PBE predicts that Nb3Co8Al (C2/m, No. 12) has a mean interatomic distance between niobium and its 12 nearest neighbouring atoms of 2.614 Å.
r²SCAN gives TiTaNbAl9 (Cm) a mean interatomic distance between niobium and its 12 nearest neighbouring atoms of 2.819 Å and a mean interatomic distance between tantalum and its 12 nearest neighbouring atoms of 2.818 Å.